Within r²SCAN+U, the beryllium gallium oxide BeGa2O4 (space group Pnma) is found to have a shear modulus G of 115 GPa and a Young's modulus of 293 GPa.

orthorhombic copper(II) sulfide was studied in r²SCAN+rVV10, where its reflectance contrast between polarisations at 633 nm equals 26 points.

boron suboxide (B6O) (space group R-3m) (temperature: 300, grain: 1) was studied in Boltzmann equation in the hybrid HSE06, where its HSE06-BTE ⟨κl⟩ at 300 K equals 270.32 W/(m K), its phonon thermal conductivity κph in the direction where it is lowest, from the Boltzmann equation with HSE06 at 300 K equals 217.85 W/(m K), its κL anisotropy (max/min) at 300 K from the HSE06 phonon BTE equals 1.36, its mean frequency-normalised phonon linewidth at 300 K from HSE06 Boltzmann transport equals 0.11 %, its HSE06 BTE fraction of phonon thermal conductivity arising from intermode tunneling at 300 K equals 0.21 % and its HSE06 mean phonon thermal conductivity κph from the Boltzmann transport equation at 300 K and 1 nm grain size equals 2.38 W/(m K).

Y3Ag4Sn4 intermetallic (space group C2/m) was studied in DFT-r2SCAN, where its total magnetic moment per atom equals 0.00 μB/atom.